Relaxed structures from a DFT study of Al(C2H5)3 adsorbed on Al-terminated RuAl(100) precovered with 7.4 CO per nm²

They can include metastable forms and reference structures, such as a clean host or a free molecule. Learned potentials proposed many of the starting structures, and made any amorphous part.

A slab (Al48C8O8Ru36), relaxed in rev-vdW-DF2 with the first 48 atoms held:
100
Lattice="10.7907 0 0 -4.1503 9.9606 0 0 0 27.5" pbc="T T F"
Al 0 0 6
Al 4.15 0.83 6
Al 8.3 1.66 6
Al 1.66 2.49 6
Al 5.81 3.32 6
Al -0.83 4.15 6
Al 3.32 4.98 6
Al 7.471 5.81 6
Al 0.83 6.64 6
Al 4.98 7.471 6
Al -1.66 8.3 6
Al 2.49 9.131 6
Ru 2.075 0.415 7.496
Ru 6.225 1.245 7.496
Ru -0.415 2.075 7.496
Ru 3.735 2.905 7.496
Ru 7.886 3.735 7.496
Ru 1.245 4.565 7.496
Ru 5.395 5.395 7.496
Ru -1.245 6.225 7.496
Ru 2.905 7.056 7.496
Ru 7.055 7.886 7.496
Ru 0.415 8.716 7.496
Ru 4.565 9.546 7.496
Al 0 0 8.993
Al 4.15 0.83 8.993
Al 8.3 1.66 8.993
Al 1.66 2.49 8.993
Al 5.81 3.32 8.993
Al -0.83 4.15 8.993
Al 3.32 4.98 8.993
Al 7.471 5.81 8.993
Al 0.83 6.64 8.993
Al 4.98 7.471 8.993
Al -1.66 8.3 8.993
Al 2.49 9.131 8.993
Ru 2.075 0.415 10.489
Ru 6.225 1.245 10.489
Ru -0.415 2.075 10.489
Ru 3.735 2.905 10.489
Ru 7.886 3.735 10.489
Ru 1.245 4.565 10.489
Ru 5.395 5.395 10.489
Ru -1.245 6.225 10.489
Ru 2.905 7.056 10.489
Ru 7.055 7.886 10.489
Ru 0.415 8.716 10.489
Ru 4.565 9.546 10.489
Al 4.146 0.832 11.969
Al 8.295 1.653 11.961
Al 1.657 2.508 11.988
Al 5.806 3.321 11.963
Al -0.807 4.163 11.983
Al 3.298 4.982 11.99
Al 7.472 5.814 11.97
Al 0.839 6.625 12.008
Al 4.982 7.472 11.976
Al -1.661 8.308 11.979
Al 2.487 9.12 11.973
Al -4.144 9.947 11.97
Ru 2.091 0.418 13.528
Ru 6.221 1.226 13.508
Ru -0.414 2.073 13.474
Ru 3.727 2.902 13.495
Ru 7.882 3.74 13.488
Ru 5.402 5.415 13.495
Ru -1.248 6.237 13.5
Ru 2.909 7.06 13.534
Ru 7.066 7.868 13.529
Ru 0.411 8.74 13.51
Ru 4.552 9.527 13.506
Ru 1.237 4.557 13.628
Al 10.785 0 14.758
Al 8.312 1.655 14.759
Al 5.798 3.32 14.752
Al -0.919 4.149 14.845
Al 4.162 0.842 14.874
Al 1.693 2.41 14.915
Al 3.365 4.989 14.856
Al 7.464 5.798 14.866
Al 0.821 6.731 14.909
Al 4.982 7.467 14.875
Al -1.655 8.313 14.863
Al 2.486 9.124 14.878
C 0.84 4.37 15.879
O 1.38 3.268 16.491
C 0.663 5.638 16.664
C 4.107 1.143 16.87
C 3.608 4.737 16.886
C 7.485 5.558 16.874
C 5.09 7.598 16.887
C -1.429 8.183 16.883
C 2.3 9.007 16.895
O 0.699 5.775 17.872
O 4.061 1.321 18.005
O 3.882 4.638 17.991
O 7.498 5.453 18.018
O 5.141 7.638 18.037
O -1.278 8.11 18.017
O 2.17 8.909 18.032
